Compound & Symmetry & System & Method & Remark & Formation enthalpy [eV] \\
\hline
iridium oxide & P4$_{2}$/mnm & neutral interstitial B ($\mathrm{B_{i}}$), 24-atom cell, Ir-rich & DFT (LDA) & doubtful: it includes the strain energy of another functional's geometry & 0.0 \\